First-principles data

Ni5Be4Te (#129) | r²SCAN | enthalpy of formation: -0.40 eV atom⁻¹
AlSi3C3N (#156) | r²SCAN | shear modulus G: 179 GPa | Young's modulus: 423 GPa
CuAlCOCl4 (#2) | r²SCAN+rVV10 | crystal density: 2.39 g/cm³ | signed distance to the hull of all other phases (positive above): 134 meV/atom | cohesive energy Ec: 4.23 eV atom⁻¹
CuSbAs2 (#122) | HSE06+D3 | net magnetization: 0.00 μB per atom
Sc2Mn3Al9 (#63) | r²SCAN | crystal density: 3.68 g/cm³ | signed distance to the hull of all other phases (positive above): 71 meV/atom | cohesive energy Ec: 3.92 eV atom⁻¹ | density of states at the Fermi level: 0.36 per eV per atom
Sn4B2O11 (#3) | HSE | calculated bandgap energy: 2.78 eV
Ti3CuSi3 (Cmcm) | r²SCAN | average formation energy E_f for a vacancy set: 2.13 eV
Bi2Mo3O12 (Pbcn), (100) surface | r²SCAN | surface energy γ: 0.13 J/m^2
Zr3Al2O (#213) | r²SCAN | surface energy of the most stable facet and termination: 1.67 J/m^2 | Φ (lowest-energy face, lowest-energy termination): 4.08 eV
KTi6Nb3Pb3Sn2 (#12) | r²SCAN+rVV10 | V/N: 21.6 Å^3/atom
holmium titanate pyrochlore | r²SCAN+U | crystal density: 7.01 g/cm³ | signed distance to the hull of all other phases (positive above): 6 meV/atom [observed: density = 6940 kg/m³]
IrPt (#129) | r²SCAN | shear modulus G: 134 GPa | Young's modulus: 352 GPa
TaIr3Pd2 (P-3m1) | r²SCAN | crystal density: 18.09 g/cm³ | signed distance to the hull of all other phases (positive above): 27 meV/atom | cohesive energy Ec: 6.73 eV atom⁻¹ | density of states at the Fermi level: 0.68 per eV per atom
(0 0 1)-oriented IrOsSbTeS2 surface (#4) | r²SCAN+rVV10 | ionization potential: 5.01 eV
(1 1 -1)-oriented AgMo2(PO4)3 surface (#15) | RPBE | RPBE ΔE_ads(*H): -0.71 eV
Hf4Ta4GeSi8As3SeS3 (#99) | r²SCAN | net magnetization: 0.00 μB per atom